DFT results

compound, symmetry, case, method, remark, static k value, lab value
AuAlS2, R-3m, -, PBEsol, -, 10.7, -
RbKPdBr4, Pmmm, -, PBEsol, doubtful, 5.6, -
RbCsIn2Se4, P-6m2, -, r2SCAN, -, 13.7, -
LiLa2AuO2Te2, P-4m2, ε_biax = +1.5% in the (001) plane, r²SCAN+D3(BJ), -, 20.8, -
InAl3As4, Pmm2, -, PBEsol, doubtful, 12.8, -
Ba2ScTaO6, P4/mmm, -, PBEsol, -, 71.6, -
LaSc2LuO6, P3m1, -, r²SCAN+D3(BJ), -, 23.3, -
Cs2CaH2F2, I4/mmm, -, r2SCAN, -, 7.4, -
NaTlSSe, I212121, -, r2SCAN, doubtful, 10.8, -
SrAl4O7, C2/c, -, r2SCAN, -, 7.2, -
SrAs2Se2S2, P1, -, r2SCAN, -, 18.0, -
calcium pyrotantalate, P-1, -, PBEsol, -, 9.9, "Ca2Ta2O7 (monoclinic weberite polytype): static permittivity = 22.6 (ceramic, microwave frequency, corrected for porosity)"
Cs2SF4Cl2, I4/m, -, PBEsol, -, 11.8, -
orthorhombic zinc silicon nitride, -, "+5.4% shear, axes [001] and [100]", r²SCAN+D3(BJ)-ATM, -, 9.3, -
SrNiF6, R-3, constrained to the CaNiF6 lattice, PBEsol+U, -, 6.9, -
Mg2BN2Cl, C2/c, -, r2SCAN, -, 7.7, -